DFT-HSE06 gives C6H6Cl2CuN4 (P-1) a calculated band gap of 3.16 eV. DFT-r2SCAN gives Pt2SbSn (Pmma) a calculated band gap of 0.00 eV. DFT-HSE06 gives H2SSi (Pmmn) a calculated band gap of 4.34 eV. DFT-HSE06 predicts that CaLaO(BO3) (Pnma) has a calculated band gap of 5.49 eV. DFT-HSE06 predicts that Fr2MnF5 (P4/mmm) has a calculated band gap of 4.11 eV. DFT-HSE06 gives Ca2LaBiO6 (P21/c) a calculated band gap of 3.58 eV. DFT-r2SCAN predicts that Au2IrMg4 (R-3m) has a calculated band gap of 0.00 eV. DFT-HSE06 gives CdZnO2 (Cmc21) a calculated band gap of 1.35 eV. r²SCAN+rVV10 predicts that Ac2CeCs2S6 (C2/m) has a calculated band gap of 1.44 eV. DFT-r2SCAN predicts that AsO6PdSr (P312) has a calculated band gap of 0.00 eV. DFT-HSE06 gives AuClO (R-3) a calculated band gap of 2.37 eV. r²SCAN+U+rVV10 gives InCrSbF6 (P1) a calculated band gap of 2.43 eV. DFT-HSE06 gives CaMn2O6Sn (R3) a calculated band gap of 1.64 eV. DFT-HSE06 predicts that TeOF2 (P21) has a calculated band gap of 5.78 eV. DFT-r2SCAN predicts that GaLa2Rh2 (C2/c) has a calculated band gap of 0.00 eV. r²SCAN+U gives BO3V (P21/m) a calculated band gap of 1.49 eV.